| Formula | Symmetry | Method | Result |
|---|---|---|---|
| KZnAs | P-6m2 | r²SCAN+rVV10 | number of 3p electrons per potassium atom in filled states 6.0; normalized first moment of the occupied K 3p projected density of states about the VBM -14.55 eV; number of 3d electrons per zinc atom in filled states 10; normalized first moment of the occupied Zn 3d projected density of states about the VBM -7.17 eV; number of 4s electrons per arsenic atom in filled states 1.8; normalized first moment of the occupied As 4s projected density of states about the VBM -10.52 eV |
| La₂RhPdP₂O₂ | P4̄m2, tetragonal | r²SCAN | reflectance at 450 nm 28 %; reflectance at 550 nm 34 %; reflectance at 633 nm 27 %; reflectance at 650 nm 26 % |
| C₈H₃B₂Br₄MnO₃ | P1̄, triclinic | r²SCAN+rVV10 | number of 3d electrons per manganese atom in filled states 5.9; normalized first moment of the occupied Mn 3d projected density of states about the VBM -1.26 eV; number of 1s electrons per hydrogen atom in filled states 0.7; normalized first moment of the occupied H 1s projected density of states about the VBM -6.26 eV; number of 2p electrons per boron atom in filled states 1.6; normalized first moment of the occupied B 2p projected density of states about the VBM -3.85 eV |
| Cs₂Cu₂PaSe₄ | C2/m, monoclinic | r²SCAN+rVV10 | mean Bader effective charge QB of Cs 0.77 e; mean Bader effective charge QB of Cu 0.36 e; mean Bader effective charge QB of Pa 2.05 e; mean Bader effective charge QB of Se -1.08 e |